Computed values

With r²SCAN, we obtain for Cr4CoGaS8 in F-43m (remark: doubtful: it includes the strain energy of another functional's geometry) a heat of formation of -0.9 eV atom⁻¹.